Simulation summary

crystal & symmetry & system & theory & electron affinity [eV] \\
\hline
stoiberite (V2Cu5O10) & - & (10-2)-oriented surface, outermost layer Cu, subsurface O, from the bulk band edges & r²SCAN & 5.37 \\
Al4CdP4Se & R3m, No. 160 & (11-20)-oriented surface, outermost layer Al4CdP4Se, subsurface Al4CdP4Se, from the bulk band edges & r²SCAN & 3.88 \\
InMg2CuS4 & I-42m, No. 121 & (110)-oriented surface, outermost layer CuInS2, subsurface S, from the bulk band edges & HSE06 & 3.95 \\
Sr4AlNbO8 & P21/c & (100) surface, ending in Sr over O, from the bulk band edges & HSE06 & -0.46 \\
cubic perovskite ZrSrO3 & - & (210)-oriented surface, outermost layer ZrO2, subsurface SrO, from the bulk band edges & HSE06 & 1.21 \\
CsV3O6(SeO3)2 & P63 & (10-10) surface, ending in 2 O over O, from the bulk band edges & HSE06 & 4.19 \\
HP2-SiS2 & P21/c, No. 14 & (111)-oriented surface, outermost layer S, subsurface Si and 4 S, from the bulk band edges & HSE06 & 3.54 \\
Cs3B6H12Se4Br & P63mc, No. 186 & (11-20)-oriented surface, outermost layer Cs, subsurface 2 H and B2H2Se, from the bulk band edges & r²SCAN & 0.03 \\
CoAs2 & P21/c & (010) surface, ending in As over Co, from the bulk band edges & r²SCAN & 4.95 \\
Ti2PbO6 & C2/m, No. 12 & (10-1)-oriented surface, outermost layer O, subsurface O and Ti, from the bulk band edges & HSE06 & 5.98 \\
Al3Sr3Ge2SbO14 & P321, No. 150 & (10-10)-oriented surface, outermost layer O, subsurface Sr, from the bulk band edges & HSE06 & 2.85 \\
TlF & Pbcm & (100) surface, ending in Tl over F, from the bulk band edges & HSE06 & 2.44 \\
MgSe & R3m & (01-12) surface, ending in half a plane of Mg over Se and Se, from the bulk band edges & r2SCAN+rVV10 & 3.37 \\
GaSr3Na3P4 & P63mc, No. 186 & (10-10)-oriented surface, outermost layer Sr, subsurface 2 Na, from the bulk band edges & HSE06 & 1.11 \\
SnBeCu2S4 & I-42m, No. 121 & (103)-oriented surface, outermost layer half a layer of Cu, subsurface S, from the bulk band edges & r²SCAN & 5.05 \\
Ge4SiS6 & Cc, No. 9 & (100)-oriented surface, outermost layer GeS, subsurface S, from the bulk band edges & HSE06 & 3.69 \\
Ti4Sr3BaO12 & I4mm, No. 107 & (100)-oriented surface, outermost layer Ti4O8, subsurface BaSr3O4, from the bulk band edges & HSE06 & 3.85 \\
Al2Ag2Se3S & C2, No. 5 & (110)-oriented surface, outermost layer Ag, subsurface Se, from the bulk band edges & r²SCAN & 3.88 \\
CdAs2 & I4122, No. 98 & (110)-oriented surface, outermost layer half a layer of Cd, subsurface 2 As, from the bulk band edges & HSE06 & 3.58 \\
Sn5SrBa4O15 & P4/mmm, No. 123 & (001)-oriented surface, outermost layer BaO, subsurface SnO2, BaO, SnO2, BaO, SnO2 and BaO, from the bulk band edges & HSE06 & 2.06 \\
WVO4 & I41md, No. 109 & (100)-oriented surface, outermost layer O, subsurface VWO2, from the bulk band edges & r2SCAN+U & 4.69 \\
SrBi2Se4 & R-3m & (0001) surface, ending in Se over Bi, from the bulk band edges & HSE06 & 4.88 \\
Zn2MoO7Te & P21, No. 4 & (101)-oriented surface, outermost layer O, subsurface OTe, MoO, 2 O, ZnO2 and Zn, from the bulk band edges & r²SCAN & 3.95 \\
Ag2PO3F & C2/c & (001) surface, ending in half a plane of Ag over F, from the bulk band edges & HSE06 & 4.82 \\